Simulation summary

* a (10-13) grain boundary in Ru, second form, with its tight atom taken out, in a 3-fold cell: PET-MAD (a learned potential) grain boundary segregation energy per defect -0.819 eV, grain boundary energy per unit area 1.26 J/m^2, grain-boundary free volume 0.205 Å
* a Σ5(310) grain boundary in Mo with S in hole 1 and S in hole 3: r2SCAN grain boundary segregation energy per defect -2.45 eV, grain boundary energy per unit area -3.15 J/m^2, grain-boundary free volume 1.89 Å
* Σ3(111) grain boundary in Mo with C at interstitial site 3: PET-MAD (a learned potential) grain boundary segregation energy per defect -0.756 eV, grain-boundary free volume 0.584 Å
* Σ17(410) grain boundary in Cu with its roomy atom taken out, in a 2-fold cell: PET-MAD (a learned potential) grain boundary segregation energy per defect 0.0361 eV, grain boundary energy per unit area 1.33 J/m^2, grain-boundary free volume 0.504 Å
* Σ7 twist (0001) grain boundary in Ru with C in hole 1 and S for its tight atom: PET-MAD (a learned potential) grain boundary segregation energy per defect -1.11 eV, grain-boundary free volume 0.520 Å
* Cu Σ19(116) GB with one C atom in interstitial position 1 and another replacing Cu at the open site: PET-MAD (a learned potential) grain boundary segregation energy per defect -1.16 eV, grain boundary energy per unit area -0.162 J/m^2, grain-boundary free volume 0.597 Å
* Σ13(134) grain boundary in Cu with substitutional S at the loose site: r2SCAN grain boundary segregation energy per defect -0.69 eV, grain boundary energy per unit area 0.62 J/m^2, grain-boundary free volume 0.797 Å, specific grain boundary resistance 0.6477 fΩ m²
* Σ17(530) grain boundary in copper containing an interstitial oxygen impurity at site 1: PET-MAD (a learned potential) grain boundary segregation energy per defect -1.18 eV, grain boundary energy per unit area 0.4 J/m^2, grain-boundary free volume 0.401 Å
* Σ3 (110) twist grain boundary in Cu with C substituted at the loose site and S at the tight site: PET-MAD (a learned potential) grain boundary segregation energy per defect -0.449 eV, grain-boundary free volume 0.978 Å
* Σ = 3 (111) boundary in iridium with Si_Ir at the site of small free volume: PET-MAD (a learned potential) grain boundary segregation energy per defect -0.298 eV, grain-boundary free volume 1.70 Å
* Ru (20-21) grain boundary with C segregated to interstitial sites 1 and 3: PET-MAD (a learned potential) grain boundary segregation energy per defect -0.732 eV, grain boundary energy per unit area -0.155 J/m^2, grain-boundary free volume 0.546 Å
* Σ3(112) grain boundary in Ir with B at interstitial site 1: PET-MAD (a learned potential) grain boundary segregation energy per defect -1.30 eV, grain boundary energy per unit area -0.306 J/m^2, grain-boundary free volume 0.394 Å
* a Σ13(320) grain boundary in Rh with N for its tight atom: r2SCAN (VASP, on a learned potential's structure, coarse mesh) grain boundary segregation energy per defect 0.0335 eV, grain boundary energy per unit area 1.60 J/m^2
* Σ9(221) grain boundary in Ir with H in hole 1 and its roomy atom taken out: PET-MAD (a learned potential) grain boundary segregation energy per defect -1.06 eV, grain boundary energy per unit area 0.797 J/m^2, grain-boundary free volume 0.491 Å
* a (10-13) grain boundary in Ru with S for its roomy atom and S for its tight atom: PET-MAD (a learned potential) grain boundary segregation energy per defect -0.698 eV, grain-boundary free volume 1.09 Å
* Σ11(113) grain boundary in copper with silicon replacing the host atom at the small-volume site: r2SCAN (our DFT code, relaxing) grain boundary segregation energy per defect 0.239 eV, grain boundary energy per unit area 0.722 J/m^2, grain-boundary free volume 1.25 Å, specific grain boundary resistance 0.3813 fΩ m²
* Σ3(111) GB in Ir with F segregated to the large-volume substitutional site in a 2-fold supercell: PET-MAD (a learned potential) grain boundary segregation energy per defect -1.07 eV, grain-boundary free volume 1.01 Å
* Σ17(410) grain boundary in Mo, second form, with S for its roomy atom and C for its tight atom: PET-MAD (a learned potential) grain boundary segregation energy per defect -1.87 eV, grain-boundary free volume 0.660 Å
* a Σ5(310) grain boundary in Co, second form, with H in hole 1 and Si in hole 2 and Si in hole 3: PET-OMATPES (a learned potential) grain boundary segregation energy per defect -0.526 eV, grain boundary energy per unit area 0.478 J/m^2, grain-boundary free volume 1.42 Å